Calculated properties

RhCu₃Al₈ in C2, no. 5 by PBEsol -> cell volume per atom 14.7 Å³/atom
Y₂ScAlN₄ in P4mm, no. 99 by PET-OMAD-S (machine-learned potential) -> cell volume per atom 12.3 Å³/atom
ordered W₀.₅Mo₀.₅S₂ in P-6m2, no. 187, under biaxial strain of +3% in the (0001) plane by PET-OMat-S+D3(BJ) (machine-learned potential) -> cell volume per atom 18.4 Å³/atom
La₂Mn₃Ir₃Ge₄ in P2/m, no. 10, under biaxial strain of +0.75% in the (001) plane by PBEsol -> cell volume per atom 17.0 Å³/atom